Simulation summary

When orthorhombic Al4Co2MoW in Pmm2, orthorhombic is calculated with DFT (PBE) (remark: not the ground state), the DOS near EF (about ±0.2 eV) is 0.795 states/eV per atom, the spin polarization around the Fermi energy is 6.06 % and the highest spin moment of any atom is 1.009 μB.

We ran DFT-LDA on KSbS2 in R-3m and found that its C33 is 78.01 GPa, its C44 is 34.66 GPa, its Poisson's ratio (Voigt–Reuss–Hill average) is 0.269, its longitudinal sound velocity vl (polycrystalline) is 4.823 km s⁻¹, its transverse sound velocity vt of the polycrystalline aggregate is 2.711 km s⁻¹ and its Debye temperature derived from elastic moduli is 308.1 K.

We ran HSE06@PBE on monoclinic AlIn3B2P6 in Cm, monoclinic and found that its calculated minimum vertical band gap is 1.261 eV.

When trigonal Si2CGe in P3m1, trigonal (+1.5% shear strain between [11-20] and [1-100]) is calculated with GFN1-xTB (tight binding), the DOS near EF (about ±0.4 eV) is 0.112 states/eV per atom, the strain-induced change in total energy is 0.676 meV per atom and the σ_shear is 0.893 GPa.

When hexagonal ZrN (zirconium mononitride) in P6_3/mmc, hexagonal (started as P-3m1) is calculated with PET-OMat-S (machine-learned potential), the formation energy per atom is -1.77 eV atom⁻¹. In the lab, ZrN (Fm-3m) shows a formation enthalpy of -87 kcal/mol (298 K).

When Dion–Jacobson layered perovskite Nb2LaCsO7 is calculated with DFT (r2SCAN), the CBM effective mass is 0.55 mₑ.

We ran PBE+D3(BJ) on triclinic Cs2SiTe4 in P-1, triclinic (remark: doubtful) and found that its directionally averaged hole effective mass (harmonic mean) is 0.598 mₑ.

When In4NPAs2 in Cm (-1% biaxial strain in the (001) plane) is calculated with PET-MAD-S 1.6 (machine-learned potential), the mean atomic volume is 23.7 Å³ per atom.

We ran PBE+U on orthorhombic PtMnKF5 in Imma, orthorhombic and found that its formation energy per atom is -2.40 eV atom⁻¹.

We ran DFT (PBE) on orthorhombic VScMg2 in Pmmm, orthorhombic (spins ferromagnetic) and found that its lattice parameter along the a axis is 3.877 Å, its unit-cell edge length b is 4.434 Å, its lattice constant c is 4.813 Å, its density is 2.900 g/cc and its mean nearest-neighbour (NN) spacing is 2.945 Å.

When alpha-diplatinum silicide (+1% biaxial strain in the (001) plane) is calculated with PET-OMAD-S (machine-learned potential) (remark: without LO-TO splitting), the highest Γ-point phonon frequency is 324 1/cm.

When a sheet of CuAlPBr (-0.5% biaxial strain in its plane) is calculated with DFT (PBE), the strain-induced change in total energy is 0.423 meV per atom and the mean in-plane 2D stress (positive = tensile) is -0.329 N/m.